{"formula": "CuSbBr4", "sg": "P2/m", "case": "under an applied pressure of 1 GPa", "xc": "LDA", "volume [Å³/atom]": 25.5}
{"formula": "Li4ReO4", "sg": "I4/m", "xc": "CHGNet 0.3.0 (machine-learned potential)", "remark": "doubtful: it relaxed to a cell whose proportions differ from the given one's by over 8%", "shear modulus (Hill average) [GPa]": 38.97, "Young's modulus (Hill average) [GPa]": 105.8, "elastic constant C11 [GPa]": 200.6, "elastic constant C12 [GPa]": 118.4, "elastic constant C13 [GPa]": 49.67, "elastic constant C33 [GPa]": 281.9}
{"formula": "ordered GeS0.5Se0.5", "sg": "R-3m", "xc": "PBEsol", "lattice constant a [Å]": 3.855, "lattice constant c [Å]": 18.86, "density [g/cm³]": 5.259, "mean distance to the nearest neighbour [Å]": 2.706}
{"formula": "nickel monoaluminide (NiAl)", "sg": "R-3m", "case": "+1.6% (0001) biaxial strain, out-of-plane dimension fixed", "measured": "unstrained NiAl (CsCl structure, Pm-3m): band gap 0 eV (metallic, no gap)", "xc": "PBEsol", "calculated band gap [eV]": 0.00}
{"formula": "Cu2GaAlTe4", "sg": "I-4", "case": "+0.5% equibiaxial strain in (001)", "xc": "PBEsol", "strain normal to the (001) plane [%]": -0.581}
{"formula": "Sr2TiRuO6", "sg": "P4/mmm", "case": "-1.2% equibiaxial strain in (100)", "xc": "PBEsol", "density of states within about 0.2 eV of the Fermi level [states/eV per atom]": 0.359, "spin polarisation near the Fermi level [%]": 12.19, "largest spin moment on one atom [μB]": 0.336}
{"formula": "TaNbCN", "sg": "Pmm2", "xc": "PBE", "volume [Å³/atom]": 11.2}
{"formula": "VAl2Ge", "sg": "P4/mmm", "xc": "LDA", "net magnetic moment [μB/atom]": 0.25}
{"formula": "ordered Mo0.5W0.5O3", "sg": "Amm2", "case": "-0.8% equibiaxial strain in (001)", "xc": "PBEsol", "longest distance from Mo to its first shell of neighbours [Å]": 1.875, "strain normal to the (001) plane [%]": 0.822}
{"formula": "BaSnN3", "sg": "Pm-3m", "case": "at 3 GPa", "xc": "r2SCAN", "lowest optical phonon at the zone centre (negative if imaginary) [cm⁻¹]": 131.4}
{"formula": "MgZnW2O8", "sg": "P2", "case": "uniaxial [001] strain of -0.5%", "xc": "PBE", "calculated band gap [eV]": 3.09}
{"formula": "Zn5S3SeTe", "sg": "R3m", "xc": "PET-OMat-S (machine-learned potential)", "shear modulus (Hill average) [GPa]": 28.00, "Young's modulus (Hill average) [GPa]": 72.35, "elastic constant C11 [GPa]": 99.48, "elastic constant C12 [GPa]": 36.53, "elastic constant C13 [GPa]": 34.33, "elastic constant C33 [GPa]": 113.1}
{"formula": "LuNiGe", "sg": "Pnma", "xc": "PBE", "net magnetic moment [μB/atom]": 0.00}
{"formula": "rock-salt BaSe", "sg": "Fm-3m", "measured": "smallest direct gap 3.66 eV (NaCl type, single crystal, 2 K, direct gap at X point)", "xc": "GW (G0W0@PBE)", "calculated smallest direct gap [eV]": 3.431}
{"formula": "LaGdO2S", "sg": "P3m1", "case": "+3% uniaxial strain along [11-20]", "xc": "PBE", "volume [Å³/atom]": 18.8}
{"formula": "siderite (iron(II) carbonate)", "sg": "R-3c", "case": "spin-restricted", "xc": "PBEsol", "calculated band gap [eV]": 0.64}
{"formula": "Fe2Pt3PdNi2", "sg": "Pmm2", "xc": "EAM (force field)", "shear modulus (Hill average) [GPa]": 55.48, "Young's modulus (Hill average) [GPa]": 152.6, "Poisson's ratio (Hill average)": 0.375, "longitudinal speed of sound in a polycrystal [km/s]": 4.314, "transverse speed of sound in a polycrystal [km/s]": 1.927, "elastic Debye temperature [K]": 276.8}
{"formula": "WO3", "sg": "P-421m", "case": "-1.2% biaxial strain in the (001) plane", "xc": "r2SCAN", "energy relative to the unstrained cell [meV/atom]": 3.552, "mean in-plane stress, positive in tension [GPa]": -3.446}
{"formula": "Mg4PbSiO8", "sg": "F-43m", "xc": "PBEsol", "lowest optical phonon at the zone centre (negative if imaginary) [cm⁻¹]": 123.9, "mean electronic relative permittivity": 3.945, "long-wavelength refractive index (mean over directions)": 1.986, "birefringence (extraordinary less ordinary index)": 0.000}
{"formula": "CdZrO2Br2", "sg": "P4mm", "xc": "PBE+rVV10L", "remark": "doubtful", "hole mass (harmonic mean over directions) [m_e]": 1.555}
{"formula": "monoclinic hafnium(IV) oxide", "case": "+1.5% (001) biaxial strain, out-of-plane dimension fixed", "xc": "PBEsol", "energy relative to the unstrained cell [meV/atom]": 8.181, "mean in-plane stress, positive in tension [GPa]": 7.910}
{"formula": "Cd3Sn2Se2Te3", "sg": "I4mm", "case": "under an applied pressure of 2 GPa", "xc": "r2SCAN", "volume [Å³/atom]": 26.8}
{"formula": "Mg2Hg3SeTe4", "sg": "R3m", "xc": "PET-OMAD-S+D3(BJ) (machine-learned potential)", "remark": "without LO-TO splitting", "highest zone-center phonon frequency [cm-1]": 302}
{"formula": "WSTe", "sg": "R3m", "xc": "PBE+D3(BJ)", "lattice constant a [Å]": 3.327, "lattice constant c [Å]": 19.31, "density [g/cm³]": 9.247, "mean distance to the nearest neighbour [Å]": 2.523}